Computed values

With r2SCAN+rVV10, we obtain for BiLaSe in I4/mmm, no. 139 a lanthanum 5d density of states at the Fermi energy per eV per lanthanum atom of 0.090, a lanthanum 4f density of states at the Fermi energy per eV per lanthanum atom of 0.011, a bismuth 6s density of states at the Fermi energy per eV per bismuth atom of 0.016, a bismuth 6p density of states at the Fermi energy per eV per bismuth atom of 0.12 and a selenium 4p density of states at the Fermi energy per eV per selenium atom of 0.008.
Calculations on Zn₂Ag₄MgBa in R-3m, no. 166 with r2SCAN yield a barium 5d density of states at the Fermi energy per eV per barium atom of 1.11, a silver 4d density of states at the Fermi energy per eV per silver atom of 0.037 and a zinc 3d density of states at the Fermi energy per eV per zinc atom of 0.006.
Calculations on Al₈ScLa₃ in R3m, no. 160 with r2SCAN yield a lanthanum 5d density of states at the Fermi energy per eV per lanthanum atom of 0.92, a lanthanum 4f density of states at the Fermi energy per eV per lanthanum atom of 0.11, a scandium 3d density of states at the Fermi energy per eV per scandium atom of 1.20 and an aluminum 3p density of states at the Fermi energy per eV per aluminum atom of 0.42.
Calculations on Ir₂VTi in P4/mmm, no. 123 with r2SCAN yield a titanium 3d density of states at the Fermi energy per eV per titanium atom of 0.63, a vanadium 3d density of states at the Fermi energy per eV per vanadium atom of 1.12 and an iridium 5d density of states at the Fermi energy per eV per iridium atom of 0.33.
Calculations on Fe₂MnSe₄ in C2/m, no. 12 with r2SCAN yield a manganese 3d density of states at the Fermi energy per eV per manganese atom of 0.025, an iron 3d density of states at the Fermi energy per eV per iron atom of 0.24 and a selenium 4p density of states at the Fermi energy per eV per selenium atom of 0.054.
With r2SCAN, we obtain for ZnPdRhSc in F-43m, no. 216 a scandium 3d density of states at the Fermi energy per eV per scandium atom of 0.45, a rhodium 4d density of states at the Fermi energy per eV per rhodium atom of 0.32, a palladium 4d density of states at the Fermi energy per eV per palladium atom of 0.24 and a zinc 3d density of states at the Fermi energy per eV per zinc atom of 0.007.
With r2SCAN, we obtain for GaBeFeV in F-43m, no. 216 a vanadium 3d density of states at the Fermi energy per eV per vanadium atom of 0.18, an iron 3d density of states at the Fermi energy per eV per iron atom of 0.14, a gallium 4s density of states at the Fermi energy per eV per gallium atom of 0.00 and a gallium 4p density of states at the Fermi energy per eV per gallium atom of 0.020.
With r2SCAN, we obtain for Sc4FeBi in C2/c a scandium 3d density of states at the Fermi energy per eV per scandium atom of 0.54, an iron 3d density of states at the Fermi energy per eV per iron atom of 0.40, a bismuth 6s density of states at the Fermi energy per eV per bismuth atom of 0.011 and a bismuth 6p density of states at the Fermi energy per eV per bismuth atom of 0.11.
With r2SCAN+rVV10, we obtain for VNp₂Tl₃Se₆ in C2/m, no. 12 a thallium 6s density of states at the Fermi energy per eV per thallium atom of 0.005, a thallium 6p density of states at the Fermi energy per eV per thallium atom of 0.014, a neptunium 6d density of states at the Fermi energy per eV per neptunium atom of 0.039, a neptunium 5f density of states at the Fermi energy per eV per neptunium atom of 0.63, a vanadium 3d density of states at the Fermi energy per eV per vanadium atom of 0.43 and a selenium 4p density of states at the Fermi energy per eV per selenium atom of 0.060.
With r2SCAN, we obtain for TiHf₂S₄ in C2/m, no. 12 a hafnium 5d density of states at the Fermi energy per eV per hafnium atom of 0.48, a titanium 3d density of states at the Fermi energy per eV per titanium atom of 1.12 and a sulfur 3p density of states at the Fermi energy per eV per sulfur atom of 0.060.
With r2SCAN, we obtain for Y5In3S in P63/mcm an yttrium 4d density of states at the Fermi energy per eV per yttrium atom of 0.78, an indium 5s density of states at the Fermi energy per eV per indium atom of 0.017, an indium 5p density of states at the Fermi energy per eV per indium atom of 0.50 and a sulfur 3p density of states at the Fermi energy per eV per sulfur atom of 0.083.
With r2SCAN, we obtain for PtPd₃Ca₂ in R-3m, no. 166 a calcium 3d density of states at the Fermi energy per eV per calcium atom of 0.18, a palladium 4d density of states at the Fermi energy per eV per palladium atom of 0.50 and a platinum 5d density of states at the Fermi energy per eV per platinum atom of 0.60.
With r2SCAN, we obtain for PtIrSr₂N in P4/mmm, no. 123 a strontium 4d density of states at the Fermi energy per eV per strontium atom of 0.080, an iridium 5d density of states at the Fermi energy per eV per iridium atom of 0.40, a platinum 5d density of states at the Fermi energy per eV per platinum atom of 0.11 and a nitrogen 2p density of states at the Fermi energy per eV per nitrogen atom of 0.21.
With r2SCAN, we obtain for IrErSi in Pnma, no. 62 an erbium 5d density of states at the Fermi energy per eV per erbium atom of 0.35, an iridium 5d density of states at the Fermi energy per eV per iridium atom of 0.28 and a silicon 3p density of states at the Fermi energy per eV per silicon atom of 0.20.
Calculations on Ag₅Mg₁₂Ba₂ in R-3m, no. 166 with r2SCAN yield a barium 5d density of states at the Fermi energy per eV per barium atom of 1.21 and a silver 4d density of states at the Fermi energy per eV per silver atom of 0.025.
Calculations on ZnAuPdNi in F-43m, no. 216 with r2SCAN yield a nickel 3d density of states at the Fermi energy per eV per nickel atom of 1.04, a palladium 4d density of states at the Fermi energy per eV per palladium atom of 0.29, a gold 5d density of states at the Fermi energy per eV per gold atom of 0.10 and a zinc 3d density of states at the Fermi energy per eV per zinc atom of 0.006.